1. Ti4VCN4 (space group Immm), -1.6% biaxial strain in the (001) plane: GFN1-xTB (tight binding) volume 8.6 Å³/atom
2. ordered Na0.5Li0.5NbO3 (space group R3, rhombohedral), under 4.5 GPa: MACE-MPA-0 (machine-learned potential) volume 11.5 Å³/atom